Experiment gives Ag0.5In0.5ZnS2 (alloy) an optical gap of 1.95 eV (solid solution of ZnS and AgInS2). GW (G0W0 from r2SCAN) predicts that AgZn2InS4 [I-42m] has a calculated max. energy gap near E_F of 2.002 eV and a calculated occupied-unoccupied gap of 2.002 eV.

HSE06 gives Cd substituting for Cu (site 2 of 3) in ScCu2InO4 [C2/m] (1 in 8) a calculated max. energy gap near E_F of 1.596 eV and a calculated occupied-unoccupied gap of 0.000 eV.